DFT results

When the reaction Si-CH3 + H2 → Si-H + CH4 of one molecule with one Si-CH3 bond in organosilicate glass (SiCOH) with one methyl group to three Si (modelled as Si30C10O55H30) (at one 1.83 Å bond picked as typical, with the attacked Si bonded to 3 O and 1 C, and the leaving C to 3 H and 1 Si at angles of 110°, 111° and 112° to the bond) is calculated with r2SCAN+rVV10 (remark: the glass is a bond-switching model), the calculated gap of the cell at Γ (before the molecule comes) is 6.20 eV, the calculated gap of the cell at Γ (with the molecule beside it, before it reacts) is 6.26 eV, the calculated gap of the cell at Γ (at the transition state) is 4.99 eV and the calculated gap of the cell at Γ (in the product) is 6.26 eV.
We ran scalar-relativistic Hartree-Fock on a single gas-phase pair of neutral Cl and Sb atoms (pair energy minus the sum of the isolated-atom energies, lowest state found) (remark: not checked against measurements) and found that its interaction energy (2 Å apart) is -0.276 eV and its interaction energy (2.2 Å apart) is -1.561 eV.
We ran rev-vdW-DF2 on a parallel bilayer of CdI2-type ZnCl2 on H-MoTe2 sliding from AbA BcA to AbA CaB stacking (bottom-up stacking notation, uppercase anions, strained into a commensurate 1×1 cell) (remark: not checked against measurements; sensitive to the choice of valence shells) and found that its interlayer binding energy (in AbA BcA stacking) is 16.13 meV/Å², its sliding barrier (out of AbA BcA stacking) is 16.05 meV per unit cell, its sliding barrier per area (out of AbA BcA stacking) is 1.486 meV/Å², its sliding barrier (out of AbA CaB stacking) is 5.22 meV per unit cell and its peak interlayer shear stress (out of AbA BcA stacking) is 313 MPa.
When the etch step (*O)Si(CH3)3 + HBr(g) → (*O)SiBr(CH3)2 + CH4(g) (HBr replacing CH3) on α-cristobalite SiO2(101) with 2.4 OSiMe3 and 2.4 OH per nm² (1.63 nm² cell) is calculated with transition-state theory on HSE06-D3(BJ)//r2SCAN+rVV10 (remark: r2SCAN+rVV10 missed its lab check on barriers), the log10 of the rate of crossing the barrier in s⁻¹ (from the gas at 1 Torr, per free site, 25 °C) is -16.3, the log10 of the rate of crossing the barrier in s⁻¹ (from the gas at 1 Torr, per free site, 250 °C) is -8.3, the log10 of the rate of crossing the barrier in s⁻¹ (from the gas at 1 Torr, per free site, 600 °C) is -3.9, the log10 of the rate constant of crossing the barrier in s⁻¹ (from the adsorbed state, 25 °C) is -11.8, the log10 of the rate constant of crossing the barrier in s⁻¹ (from the adsorbed state, 250 °C) is -1.3 and the log10 of the rate constant of crossing the barrier in s⁻¹ (from the adsorbed state, 600 °C) is 4.1.
We ran RPBE//rev-vdW-DF2 on decomposition of adsorbed CH2C to adsorbed CH2 and adsorbed atomic carbon on the Mo(321) surface and found that its activation barrier from the adsorbed reactant is 1.03 eV.
When gaseous Si(SH)3 (name: tris(sulfanyl)silicon) is calculated with ωB97X-D3(BJ), the Si-S distance (center to ligand) is 2.128 Å and the S-Si-S angle is 108 degrees.
We ran scalar-relativistic PBE0 on an isolated pair of neutral Te and Bi atoms (lowest electronic state found, relative to the separate atoms) (remark: not checked against measurements; lacks spin-orbit coupling, which matters here) and found that its interaction energy (2 Å apart) is 3.884 eV, its interaction energy (2.2 Å apart) is -0.382 eV and its interaction energy (2.4 Å apart) is -2.102 eV.
When *CH3NC(CH3)NCH → *CH3NC(CH3)NC + *H on the Al/Rh-terminated RhAl(110) facet is calculated with RPBE//rev-vdW-DF2 (remark: not checked against measurements), the reaction energy (each species adsorbed separately) is -0.27 eV.